Simulation summary

## CNH adsorbed on Si-terminated Mo5Si3(110)
optB88-vdW//rev-vdW-DF2 results
remark: the same calculation in rev-vdW-DF2 missed its lab check
formation energy w.r.t. CH₄(g) + NH₃(g) + H₂(g): 1.75 eV